Calculated properties

Within r²SCAN, Ga on Si's site in Ti5Si3 (P63/mcm) is found to have a local magnetic moment on Ga of 0 μB, an Ω_rel of 2.7 Å³, a shortest Ga-Ti interatomic distance of 2.59 angstrom and a shortest Ga-Si interatomic distance of 3.00 angstrom.